We ran DFT-LDA on SnO2 (tin(IV) oxide) (P6_3mc) (+4.5% biaxial strain in the (0001) plane) and found that its calculated smallest valence-to-conduction band gap at the same k-point is 0.713 eV. Experiment gives unstrained SnO2 (P42/mnm) a band gap of 3.5 eV (approximate).
We ran SCAN on YLuTa2O8 (P2) (-1.2% biaxial strain in the (010) plane) and found that its directionally averaged hole effective mass (harmonic mean) is 2.032 m_e.
We ran DFT-LDA on Pb2HfZrO6 (P4/mmm) (remark: doubtful) and found that its maximum first-shell bond length around zirconium is 2.063 Å.
We ran GGA-PBEsol on Ru2B3 (P63/mmc) (+1% biaxial strain in the (0001) plane) and found that its D(E) averaged from about 0.2 eV below to about 0.2 eV above EF is 0.204 states/eV per atom, its total energy per atom referenced to zero strain is 3.642 meV/atom and its avg. in-plane stress (+ = tension) is 6.032 GPa.
We ran GGA-PBE on Cs2LiVS4 (Fddd) and found that its calculated smallest valence-to-conduction band gap at the same k-point is 1.615 eV.
When MnVN2Br2 (P-6m2) is calculated with rev-vdW-DF2, the volume is 17.2 Å^3/atom.
When FeCoNi2B2 (Fmm2) (+2.4% uniaxial strain along [010], other dimensions held) is calculated with RPBE, the D(E) averaged from about 0.2 eV below to about 0.2 eV above EF is 0.820 states/eV per atom, the spin polarisation in the vicinity of the Fermi level is -37.62 % and the maximum spin magnetic moment on a single atom is 2.150 Bohr magnetons.
We ran PET-OMAD-S (machine-learned potential) on MgGaAlO4 (Imma) (+1% biaxial strain in the (001) plane) and found that its volume is 10.1 Å^3/atom.